Computed values

monoclinic ordered Sn2Ge0.5Si0.5C [Pm, no. 6], +4.5% uniaxial deformation along [100] by rMS-RPBEl → calculated band-gap energy 0.00 eV